Within PET-OMat-S (machine-learned potential), orthorhombic MnFeB2 in No. 26 is found to have an energy of mixing from MnB and FeB in the Pnma structure of 6.083 meV/atom.